We ran LDA on ordered InP₀.₅Sb₀.₅ (space group P3m1) and found that its N(E) within ~0.2 eV of EF is 0.056 states/eV per atom.

When SeTe₃VW (space group P3m1) (biaxial ε∥ = +1.2%, (0001) plane) is calculated with LDA (remark: doubtful), the N(E) within ~0.2 eV of EF is 0.396 states/eV per atom and the degree of spin polarisation around EF is -9.43 %.